compound, space group, theory, result
LuAP (LuAlO3), Imma, DFT (r2SCAN), theoretical band gap 5.2 eV
CaRhZn2Ga, Imm2, DFT (r2SCAN), Rh 4d PDOS per atom integrated over occupied states 8.7; Rh 4d-band center vs. EF (occupied states) -2.27 eV; Zn 3d PDOS per atom integrated over occupied states 10; Zn 3d-band center vs. EF (occupied states) -7.53 eV; Ga 4s PDOS per atom integrated over occupied states 1.5; Ga 4s-band center vs. EF (occupied states) -6.69 eV
ScHfRhZn, P4mm, DFT (r2SCAN), real part ε1 of the complex permittivity for 633 nm light -0.23; dielectric loss factor ε″ at 633 nm wavelength 21
YMgPtAg, F-43m, DFT (r2SCAN), plasma frequency 6.16 eV; √⟨v_F²⟩ 6.89 ×10⁵ m/s; ρ0λ product 9.50 ×10⁻¹⁶ Ω m²